{"formula": "hexagonal YbZnPb", "sg": "P6_3mc, #186", "xc": "r²SCAN", "calculated bandgap energy [eV]": 0.00}
{"formula": "monoclinic Ti2TeSe6", "sg": "C2/m, #12", "case": "ultrathin sheet, 1-layer-thick film", "xc": "LDA", "calculated bandgap energy [eV]": 0.22}
{"formula": "orthorhombic Pd8AuIn2", "sg": "Immm, #71", "case": "(001)-oriented surface, 6.0 Å slab", "xc": "HISS", "calculated bandgap energy [eV]": 0.00}
{"formula": "Au3Ag2In2", "sg": "C2/m", "case": "(100) surface, 9.2 Å film", "xc": "SOGGA", "calculated bandgap energy [eV]": 0.00}
{"formula": "BaFeP", "sg": "P4/nmm", "case": "(100) surface, 9.5 Å film", "xc": "PBEsol+DMFT", "calculated bandgap energy [eV]": 0.00}
{"formula": "triclinic Mg2Zn3SSe4", "sg": "P1, #1", "xc": "PBEsol", "calculated bandgap energy [eV]": 1.86}
{"formula": "tetragonal Ta5W4Ru", "sg": "P4/mmm, #123", "case": "(110)-oriented surface, 9.0 Å slab", "xc": "r²SCAN", "calculated bandgap energy [eV]": 0.00}
{"formula": "monoclinic La2AlSi", "sg": "P2_1/m, #11", "xc": "HISS", "calculated bandgap energy [eV]": 0.00}
{"formula": "monoclinic MgZn5SSe5", "sg": "Pm, #6", "xc": "HSE06", "calculated bandgap energy [eV]": 2.57}
{"formula": "monoclinic PbGe2Br6", "sg": "C2/m, #12", "case": "ultrathin sheet, 2-layer", "xc": "HSE06", "calculated bandgap energy [eV]": 3.12}
{"formula": "YAuSi", "sg": "P63mc", "case": "(11-20) surface, 10.6 Å film", "xc": "HSE06", "calculated bandgap energy [eV]": 0.00}
{"formula": "monoclinic Ni3Cu", "sg": "C2/m, #12", "case": "(010)-oriented surface, 3.7 Å slab", "xc": "PBEsol", "calculated bandgap energy [eV]": 0.00}